Computed values

| compound | space group | method | remark | result |
|---|---|---|---|---|
| C₄Hf₂SiTi | #156 | PBE0 | - | calculated smallest direct gap 2.482 eV |
| MgNaSb | #216 | MACE-MPA-0 (machine-learned potential) | - | energy of formation -0.43 eV per atom |
| ordered LaSe₀.₇₅S₀.₂₅At | #8 | HSE06+D3(BJ) | - | volume 36.1 Å³ per atom |
| BaPdZn₂ | #166 | SCAN | doubtful: it includes the strain energy of another functional's geometry | energy of formation -0.47 eV per atom |